At the DFT (PBEsol) level, a (110)-oriented slab of Au5CuBi4 (~12 Å thick, outermost Bi replaced by P) shows a density of states N(E) averaged over approximately EF ± 0.2 eV of 0.408 states/eV per atom.

At the r2SCAN-L level, Ti3Al in I4/mmm, No. 139 shows a density of states N(E) averaged over approximately EF ± 0.2 eV of 1.020 states/eV per atom and a mean carrier speed at the Fermi energy of 2.126 10⁵ m/s.

At the DFT (PBEsol) level, Sr2MgZn in P4/mmm, No. 123 shows a density of states N(E) averaged over approximately EF ± 0.2 eV of 0.753 states/eV per atom and a mean carrier speed at the Fermi energy of 4.294 10⁵ m/s.

According to v2-sregTM, Hf6Sb2As in P-62m has a density of states N(E) averaged over approximately EF ± 0.2 eV of 0.798 states/eV per atom.

According to DFT-LDA, a (1 1 0) slab of D03 Fe3Ge (film thickness 8.0 Å) has a density of states N(E) averaged over approximately EF ± 0.2 eV of 1.050 states/eV per atom, a spin polarisation in the vicinity of the Fermi level of -35.60 % and a largest single-site spin moment (m_max) of 2.546 Bohr magnetons.

According to HSE06 hybrid DFT, a (1 0 0) slab of SrNi2Ga2 in I4/mmm, No. 139 (film thickness 12.4 Å) has a density of states N(E) averaged over approximately EF ± 0.2 eV of 0.467 states/eV per atom.

According to DFT-LDA, a (0 1 0) slab of Ti5V3C2N2 in Cm, No. 8 (film thickness 10.2 Å) has a density of states N(E) averaged over approximately EF ± 0.2 eV of 0.807 states/eV per atom and a spin polarisation in the vicinity of the Fermi level of 7.47 %.

According to r2SCAN meta-GGA, L12 TiAl3 has a density of states N(E) averaged over approximately EF ± 0.2 eV of 0.550 states/eV per atom and a mean carrier speed at the Fermi energy of 5.427 10⁵ m/s.

At the rMS-RPBEl level, a (1 1 0) slab of Zr5MoRh4 in P4/mmm, No. 123 (film thickness 9.3 Å) (remark: doubtful) shows a density of states N(E) averaged over approximately EF ± 0.2 eV of 0.752 states/eV per atom.

According to HSE06 hybrid DFT, a (11-20) slab of Sc2SnN in R-3m, No. 166 (film thickness 6.5 Å) has a density of states N(E) averaged over approximately EF ± 0.2 eV of 0.447 states/eV per atom.

According to r2SCAN+D3(BJ)-ATM, SrMgZnGa2 in I-4m2, No. 119 has a density of states N(E) averaged over approximately EF ± 0.2 eV of 0.371 states/eV per atom.

According to HSE06 hybrid DFT, a (1 0 0) slab of YScGa in P4/nmm, No. 129 (film thickness 10.6 Å) has a density of states N(E) averaged over approximately EF ± 0.2 eV of 0.974 states/eV per atom.

At the DFT-LDA level, a (1 0 0) slab of BaMgAg in I4/mmm, No. 139 (film thickness 4.7 Å) shows a density of states N(E) averaged over approximately EF ± 0.2 eV of 0.690 states/eV per atom.

According to DFT (PBEsol), a (1 0 0) slab of CaNiSi3 in I4mm, No. 107 (film thickness 8.1 Å) has a density of states N(E) averaged over approximately EF ± 0.2 eV of 0.421 states/eV per atom.

According to DFT (PBEsol), the (001) surface of Ca2Ni in Cmcm (11.9 Å film) has a density of states N(E) averaged over approximately EF ± 0.2 eV of 0.772 states/eV per atom.

At the DFT (PBEsol) level, a (001)-oriented slab of Ce2S3 (with a thickness of about 8 Å) shows a density of states N(E) averaged over approximately EF ± 0.2 eV of 2.909 states/eV per atom, a spin polarisation in the vicinity of the Fermi level of 93.74 % and a largest single-site spin moment (m_max) of 0.866 Bohr magnetons.